First-principles data

Task: estimate the r2SCAN+rVV10 result for a hexagonal NaRb2(11-23) slab in P6_3/mmc (remark: perhaps lowered by a distortion).
Answer: E_surf 0.09 J m⁻²

Task: estimate the DFT-r2SCAN result for a triclinic IrAl16Ga7In8O48(101) slab in P1.
Answer: E_surf 0.52 J m⁻²

Q: What does DFT-r2SCAN give for a trigonal TaTiLaO6(0001) slab in P312 (remark: perhaps lowered by a distortion)?
A: The E_surf is 1.06 J m⁻².

Task: estimate the DFT-r2SCAN result for a hexagonal Pd3MnTc2(11-20) slab in P-62m.
Answer: E_surf 1.87 J m⁻²